Computed values

- MgB2Se4 [I4/m]: DFT-PBEsol effective mass of electrons 0.48 m_0